DFT results

Within r²SCAN+rVV10, Li5SbO5 (space group C2/m, monoclinic) is found to have an electron polaron level depth (E_CBM − ε_pol) of 1.39 eV, a self-trapping energy of the electron polaron of 0.08 eV and a self-trapping energy of a metal- or metalloid-centered electron polaron of 0.08 eV.
Within r²SCAN, BiTa7O19 (space group P-6c2, hexagonal) is found to have an electron polaron level depth (E_CBM − ε_pol) of 0.56 eV, a self-trapping energy of the electron polaron of 0.20 eV and an energy level below the CBM of an electron self-trapped on Ta of 0.56 eV.
Within r²SCAN, beta-Ba2TiO4 is found to have an electron polaron level depth (E_CBM − ε_pol) of 2.01 eV, a self-trapping energy of the electron polaron of 0.67 eV and an energy level below the CBM of an electron self-trapped on Ti of 2.01 eV.
Within r²SCAN, Zr3SiO8 (space group I-42m, tetragonal) is found to have an electron polaron level depth (E_CBM − ε_pol) of 1.38 eV, a self-trapping energy of the electron polaron of 0.57 eV and a self-trapping energy of a metal- or metalloid-centered electron polaron of 0.57 eV.
Within r²SCAN, MgCrO4 (space group I4_1/a, tetragonal) is found to have an electron polaron level depth (E_CBM − ε_pol) of 1.02 eV and a self-trapping energy of the electron polaron of 0.27 eV.
Within r²SCAN, Li3SnB5O10 (space group P-1, triclinic) is found to have an electron polaron level depth (E_CBM − ε_pol) of 2.93 eV and a self-trapping energy of the electron polaron of 1.18 eV.
KLa2NbO6 (space group C2/m, monoclinic) was studied in r²SCAN, where its electron polaron level depth (E_CBM − ε_pol) equals 1.87 eV, its self-trapping energy of the electron polaron equals 0.81 eV and its energy level below the CBM of an electron self-trapped on Nb equals 1.87 eV.
Within r²SCAN, CaV2O6 (space group C2/m, monoclinic) is found to have an electron polaron level depth (E_CBM − ε_pol) of 1.39 eV and a self-trapping energy of the electron polaron of 0.58 eV.